compound  symmetry  system  theory  remark  isotropic ⁹¹Zr hyperfine coupling a [MHz]
baddeleyite (ZrO2)  -  fluorine–strontium defect pair (F_O–Sr_Zr), charge 0, spin 1/2, on the O site with 3 Zr at a mean 2.09 Å, about C1 symmetry, nucleus: Zr with 7 O at 2.04 to 2.31 Å, 3.94 Å from the atom with the most spin  r²SCAN on HSE06 geometries  this charge is never the stable one; the isotropic part is numerically unsure by about 3 MHz; the isotropic part lacks core polarization; in a test radical the isotropic part was over 25% off the all-electron value  -7.33
ordered Hf0.5Zr0.5O2  Pc  strontium–strontium defect pair (Sr_Hf–Sr_Hf), polar orthorhombic phase, Hf and Zr in alternate (001) planes, charge -1, spin 1/2, about C1 symmetry, nucleus: Zr with 7 O at 2.02 to 2.29 Å, 3.99 Å from the atom with the most spin  r²SCAN on HSE06 geometries  this charge is never the stable one; the isotropic part is numerically unsure by about 3 MHz; the isotropic part lacks core polarization; in a test radical the isotropic part was over 25% off the all-electron value  -16.8